With vdW-DF-cx, we obtain for tetragonal AgBa4Zn [P4/mmm] a computed band gap of 0.00 eV.
Calculations on monoclinic Cd2MgTe4Zn [Cm] (biaxial ε∥ = +1.5%, (010) plane) with evGW0@PBEsol yield a computed smallest direct gap of 1.800 eV.
With PBEsol, we obtain for orthorhombic Cu2MgS2Se2Si [Fmm2] a hole mass (harmonic mean over directions) of 0.463 m_e, a shear modulus (Hill average) of 26.93 GPa, a Young's modulus (Hill average) of 72.15 GPa, a Poisson's ratio (Hill average) of 0.340 and a longitudinal speed of sound in a polycrystal of 5.135 km/s.
Calculations on cubic Nb6PdTa [Pm-3] with HSE06 yield a lowest optical phonon at the zone centre (negative if imaginary) of 104.4 cm⁻¹.
With MACE-MPA-0 (machine-learned potential), we obtain for trigonal Hg3Mg3S5Te [P3m1] a shear modulus (Hill average) of 14.13 GPa, a Young's modulus (Hill average) of 38.53 GPa, an elastic constant C11 of 64.01 GPa, an elastic constant C12 of 38.13 GPa, an elastic constant C13 of 34.00 GPa and an elastic constant C33 of 82.74 GPa.
With PBEsol, we obtain for orthorhombic BaCaCdTe3 [Cmcm] (remark: without LO-TO splitting) a highest zone-center phonon of 189 cm-1.
Calculations on Cd2Zn3S4Te [R3m] with HISS yield a computed smallest direct gap of 0.771 eV.
Calculations on In3AlP2As2 [P3m1] (-1.5% uniaxial strain along [1-100]) with r2SCAN yield an energy relative to the unstrained cell of 1.655 meV/atom and a uniaxial stress, positive in tension of -1.370 GPa.
With HSE06, we obtain for orthorhombic Ag2Rb2Se4Ti [C222] (remark: doubtful: it includes the strain energy of another functional's geometry) a formation energy of -1.06 eV/atom.
With r2SCAN, we obtain for FeMn2Pt2Ni4 [Immm] (remark: not the ground state) a density of states within about 0.4 eV of the Fermi level of 0.766 states/eV per atom, a spin polarisation near the Fermi level of -41.06 % and a largest spin moment on one atom of 3.796 μB.
With PET-MAD-S 1.6 (machine-learned potential), we obtain for rock-salt GaN [Fm-3m] (+1% uniaxial strain along [001]) a mean lattice thermal conductivity at 300 K of 11.02 W/(m K), a lattice thermal conductivity across the c axis at 300 K of 11.18 W/(m K), a lattice thermal conductivity along the c axis at 300 K of 10.70 W/(m K) and a mean lattice thermal conductivity at 300 K with a single isotope of each element of 11.08 W/(m K). Experimentally, GaN (P63mc) has a thermal conductivity of 2 W/(cm K) (single crystal, 1e+18 carriers per cm³, along c, 298 K, n-type, laser flash). Experimentally, unstrained GaN (wurtzite, P63mc) has a thermal conductivity of 2.25 W/(cm K) (300 K) and a thermal conductivity of 215 W/(m K) (in the basal plane, low defect density, natural isotopes).
With HSE06+BSE, we obtain for β-BeO (under an applied pressure of 10 GPa) a binding energy of the lowest direct exciton of 0.760 eV and a refractive index at 589 nm with excitons of 1.752. When BeO (hexagonal, P63mc) at ambient pressure is measured, the refractive index is 1.719 (293 K). When BeO (wurtzite, P63mc) at ambient pressure is measured, the exciton binding energy is 175 meV.
With HSE06, we obtain for Mn3Rh [Pm-3m] a volume of 11.1 Å³/atom.
Calculations on SrPdSb [P63/mmc] with PBEsol yield an elastic constant C33 of 64.07 GPa, an elastic constant C44 of 24.82 GPa, a Drude plasma energy (mean over directions) of 4.466 eV, a Drude plasma energy (in the basal plane) of 5.332 eV, a Drude plasma energy (along c) of 1.724 eV and a resistivity times mean free path, ρλ (mean over directions) of 15.36 10⁻¹⁶ Ω m².
Calculations on monoclinic Hg3K6O [C2/m] (under an applied pressure of 2 GPa) with r2SCAN yield a density of states within about 0.2 eV of the Fermi level of 0.521 states/eV per atom.
With PBEsol, we obtain for InAl4P5 [I-4m2] a bulk modulus of 83 GPa.
Calculations on monoclinic AsCd2ClI2Mg [Pm] with HSE06 yield a bulk modulus of 18 GPa.
With HSE06, we obtain for trigonal O6Ru2Sr [P-31m] ([1-100]–[0001] shear strain: +0.75%) an energy relative to the unstrained cell of 0.066 meV/atom and a shear stress of 0.141 GPa.
Calculations on orthorhombic GeSe [Pmmn] with rVV10 yield a density of 5.197 g/cm³, a mean distance to the nearest neighbour of 2.717 Å, a lattice constant a of 4.035 Å, a lattice constant b of 5.778 Å, a lattice constant c of 4.155 Å and a mean distance from the Ge site to its 3 nearest neighbours of 2.775 Å. In the lab, GeSe (orthorhombic, Pnma) shows a density of 5.52 g/cm³.
Calculations on hexagonal N2WZn [P63/mmc] (biaxial ε∥ = -2.25%, (10-10) plane) with r2SCAN yield a volume of 9.6 Å³/atom.
Calculations on tetragonal AgCaLaY [P4mm] with PBEsol yield a computed band gap of 0.00 eV.
Calculations on hexagonal AuIn [P63/mmc] with vdW-DF2 (remark: doubtful: it relaxed to a cell whose proportions differ from the given one's by over 8%) yield a computed band gap of 0.00 eV. When AuIn (phase not stated) is measured, the band gap is 0 eV (a metal, no gap).
With PBEsol, we obtain for Al5AsSb4 [R3m] (-1.6% biaxial strain in the (0001) plane) (remark: without LO-TO splitting) a highest zone-center phonon of 359 cm-1.
Calculations on monoclinic CoNi3Pd2Pt2 [C2/m] with r2SCAN yield a density of states within about 0.4 eV of the Fermi level of 0.952 states/eV per atom, a spin polarisation near the Fermi level of -65.91 %, a highest zone-centre vibration of the computed cell of 265.2 cm⁻¹ and a largest spin moment on one atom of 2.261 μB.
Calculations on tetragonal In3LaLu2 [P4/mmm] with r2SCAN yield a lowest optical phonon at the zone centre (negative if imaginary) of 59.24 cm⁻¹.
Calculations on tetragonal AsBaBrMg [P4/nmm] with r2SCAN yield a lattice constant a of 4.769 Å, a lattice constant c of 10.38 Å, a density of 4.452 g/cm³ and a mean distance to the nearest neighbour of 2.965 Å.
With HSE06, we obtain for tetragonal BaP2RhRu [I-4m2] a computed band gap of 0.00 eV.
Calculations on monoclinic Ag2GaGeInO6 [C2] with SCAN yield a formation energy of -1.41 eV/atom.
Calculations on monoclinic CaSe2 [C2/m] with r2SCAN yield a formation energy of -1.38 eV/atom.
With BEEF-vdW, we obtain for cubic FePd7 [Fm-3m] a density of states within about 0.2 eV of the Fermi level of 1.334 states/eV per atom, a spin polarisation near the Fermi level of -47.64 % and a largest spin moment on one atom of 3.353 μB.
With vdW-DF3-opt2, we obtain for cubic Pd2ScY [Fm-3m] a formation energy of -0.89 eV/atom.
With PBEsol, we obtain for tetragonal Au4La [I4/mmm] a bulk modulus of 116 GPa.